First-principles data

compound	symmetry	method	result
Zn$_2$SeS	P$\bar{4}$m2, No. 115	GW (G0W0 from r2SCAN)	theoretical minimum direct energy gap 3.09 eV; Z$_{VBM}$ 0.79; Z(CBM) 0.81; theoretical electronic band gap E$_g$ with SOC included 3.01 eV; theoretical SOC-corrected minimum direct gap 3.01 eV
Rb$_2$CeUO$_6$	Fm$\bar{3}$m, No. 225	DFT-r2SCAN	energy separation between the two highest valence bands 0.00 eV
Ba$_2$Sr$_2$Bi$_2$O	I4/mmm, No. 139	r2SCAN+rVV10	bulk modulus B$_0$ 40 GPa
Ba2RuPtGa6	R-3m	DFT-r2SCAN	mean interband ε″ (800–2500 nm) 33
Sr2PdAu2	C2/m	DFT-r2SCAN	DOS at the Fermi level (SOC included) 0.34 per eV per atom
CuIn3Se5	P1	r2SCAN+rVV10	V$_{zz}$ at the Cu nucleus 2.96 ×10²¹ V/m²; EFG asymmetry parameter η at the Cu site 0.33; magnitude of e²qQ/h at the Cu site 15.7 MHz; position of the highest-frequency peak in the copper NQR spectrum 8.01 MHz
NH4Sb4F13	I-4	r2SCAN shifted to the HSE06 gap	static refractive index n(0) 1.64; high-frequency dielectric constant 2.69; refractive index at 589 nm 1.66; static electronic birefringence 0.026; birefringence at 589 nm 0.029; Abbe number 40
Ni$_3$IrGa	P2$_1$/c, No. 14	DFT-r2SCAN	saturation magnetization 0.35 T; spin polarization of the density of states at the Fermi level -28 %